First-principles data

* CaZn2AlSi (space group Imm2): HSE06 mean atomic volume 19 A^3/atom
* zinc-blende strontium telluride: PET-MAD-S 1.6 (machine-learned potential) mean atomic volume 51 A^3/atom
* Ba-Au-Ga compound BaAu2Ga2 (space group I4/mmm): PBEsol mean atomic volume 22 A^3/atom
* MgCd3S2Se2 (space group P3m1): r2SCAN mean atomic volume 26 A^3/atom